First-principles data

Formula & Space group & System & Method & Remark & Result \\
\hline
titanium carbosilicide (Ti$_{3}$SiC$_{2}$) & P6$_{3}$/mmc, hexagonal & Ru diffusion via vacancies, substituting for Si, as a complex with a vacant Si site & PBEsol on r²SCAN geometries & not checked against measurements; a lower path may be missing; activation energies built on it missed their lab check & activation energy for migration within the (001) plane 0.76 eV; highest transition-state energy among the impurity hops, referenced to the ground-state impurity–vacancy complex 0.40 eV \\
an O vacancy in amorphous In-Zn oxide (In:Zn = 1:2) & - & 156-atom sample no. 4, Fermi level at the conduction band minimum, against ½O2 & DFT-HSE06 & a learned potential made the glass; not checked against measurements & combined formation (lowest) and long-range migration energy, E$_{f}$ + E$_{b}$, in the +2 charge state 2.48 eV \\
gas-phase reaction Al(CH3)2Cp → AlCp + C2H6 & - & - & rev-vdW-DF2//PBE0-D3(BJ) & not checked against measurements & reaction enthalpy at 298 K 37.5 kJ mol⁻¹ \\
conversion of adsorbed AlH(CH$_{3}$)$_{2}$I and adsorbed TaI$_{4}$ into adsorbed Al(CH$_{3}$)$_{2}$I and adsorbed TaHI$_{4}$ on Al-terminated Al$_{3}$Ta(110) & - & - & harmonic transition-state theory on RPBE//rev-vdW-DF2 & close to its periodic image, so may depend on the cell's size; only an estimate, as no saddle converged; further bonds break past the saddle & log10 of the forward rate constant in s⁻¹ at 200 °C, per site at unit coverages -5.5; log10 of the forward rate constant in s⁻¹ at 300 °C, per site at unit coverages -2.3; log10 of the forward rate constant in s⁻¹ at 400 °C, per site at unit coverages 0.0; lg(k$_{rev}$/s⁻¹) at 300 °C, site-normalised, unit coverages -0.3 \\
B-doped wurtzite Al$_{0.67}$Sc$_{0.33}$N with B on 8.33% of cation sites & - & (0001) film, equibiaxial strain -1%, one SQS realization (Al$_{28}$Sc$_{16}$B$_{4}$N$_{48}$), single polarization domain & DFT (LDA) & the same calculation in r2SCAN+rVV10 missed its lab check & out-of-plane d$_{33}$,f of a substrate-clamped film 10.04 pm/V \\
amorphous Al2O3 & - & one He atom, at one cell's bottleneck, in a ring of 4 Al and 4 O atoms, centred 1.82 Å from the nearest atom of the undisturbed glass, closest contact He to O 1.96 Å & rev-vdW-DF2 on r²SCAN+rVV10 geometries & not checked against measurements; a learned potential made the glass & permeation energy barrier ΔE$_{perm}$ (top of the easiest pathway through the glass, with the free gas as zero) 2.02 eV; energy barrier for diffusion along the easiest path through the glass (highest point minus lowest-energy site) 1.93 eV \\
electron-impact polar dissociation of Hf(OH) gas to OH⁻ + Hf⁺ & - & - & B2GP-PLYP-D3(BJ)//ωB97X-D3(BJ) & not checked against measurements; an atom's spin-orbit lowering may be too small & 0 K thermochemical limit for the reaction 10.44 eV \\
Ru (0001), bare & - & reaction Ru(EtCp)2 → C14H17Ru* + H* (by C-H scission; Ru(EtCp)2 = bis(ethylcyclopentadienyl)ruthenium) at a full inhibitor layer of isopropanol (bound by iPrOH → C3H7O* + ½ H2; 3.8 per nm²), 1.57 nm² supercell, gas pressure 10 Pa & transition-state theory on rev-vdW-DF2//r²SCAN+rVV10 & not checked against measurements; an unconfirmed saddle; the inhibitors move aside, over an unknown barrier; with estimated vibrations & Arrhenius activation energy of the surface reaction starting from the adsorbed state at 250 °C 0.96 eV; log10 of the first-order rate constant for reaction of the adsorbed species, in s⁻¹, at 250 °C 3.6; log10 of the back-reaction rate constant in s⁻¹ at 250 °C 7.3; base-10 logarithm of the reactive sticking coefficient, 250 °C -10.5 \\